DFT results

At the r2SCAN level, CaGa2Ni in Cmcm shows a mass per unit volume of 5.50 g/cm^3, an energy relative to competing phases of 5 meV/atom, a crystal binding energy relative to isolated atoms of 3.63 eV per atom and a DOS at E_F of 0.45 per eV per atom.
According to r2SCAN, Sr2La2Cr3MoO12 in C2/m has a mass per unit volume of 6.28 g/cm^3, an energy relative to competing phases of 15 meV/atom and a crystal binding energy relative to isolated atoms of 6.05 eV per atom.